Computed values

Ag2Cu3Al2(001) surface (C2/m), film thickness 13.8 Å
functional: DFT-PBEsol
electronic DOS in a window of about ±0.2 eV centered on the Fermi energy: 0.293 states/eV per atom

BaAu3TlIn2 (Pm)
functional: r²SCAN+D3(BJ)-ATM
mean atomic volume: 24.6 Å3/atom

KRbAg2O4 (Amm2)
functional: DFT-PBEsol
static ε_r: 6.8

Cu2CrS4 (I-42m), two-dimensional structure, 1L
functional: r²SCAN-L
ionization potential: 5.46 eV

ScAgZrSe4 (Imma), v_Sc^0 center, simulation box of 28 atoms
functional: vdW-DF-cx
calculated widest gap in the density of states around E_F: 0.273 eV
calculated gap between the highest occupied and lowest unoccupied levels: 0.000 eV

Ti5Si3 (P63/mcm), Ag substituting for Si, 1 in 12
functional: TM
electronic DOS in a window of about ±0.4 eV centered on the Fermi energy: 0.759 states/eV per atom

Rb2K2BeAs2 (R-3m), (11-20) surface, 5.7 Å film
functional: DFT-PBEsol
electron affinity χ: 1.38 eV

ordered Sn0.5Ge0.5Se (P21/m), two-dimensional structure, 1L
functional: r²SCAN+rVV10
ionization potential: 4.76 eV

GaAl2N3 (I-4m2), v_N^0 center (next to 4 Al), 54-atom simulation cell, with respect to the elemental phases
functional: r²SCAN+D3(BJ)
remark: doubtful: it includes the strain energy of another functional's geometry
E_f: 6.74 eV

BaAu2P4(100) surface (Fddd), film thickness 6.5 Å
functional: hybrid DFT (HSE06)
calculated bandgap: 0.00 eV

Ba2MgAu6Al(11-20) surface (R-3m), film thickness 10.3 Å
functional: DFT (r2SCAN)
E_vac − E_F: 3.90 eV

HfGe3O8 (P2/m)
functional: hybrid DFT (HSE06)
calculated widest gap in the density of states around E_F: 3.483 eV
calculated gap between the highest occupied and lowest unoccupied levels: 3.483 eV

YCoGa (P-62m), (10-10) surface, 11.9 Å film
functional: hybrid DFT (HSE06)
calculated bandgap: 0.00 eV

Ti6CSb2 (P-62m)
functional: SOGGA
electronic DOS in a window of about ±0.4 eV centered on the Fermi energy: 0.920 states/eV per atom

HfPd9Bi2 (P4/mmm), Bi_i^0 center, simulation box of 24 atoms
functional: optB88-vdW
electronic DOS in a window of about ±0.4 eV centered on the Fermi energy: 0.357 states/eV per atom

Mg3ScNi4(110) surface (P4/mmm), film thickness 6.5 Å
functional: r²SCAN+rVV10
electronic DOS in a window of about ±0.2 eV centered on the Fermi energy: 0.551 states/eV per atom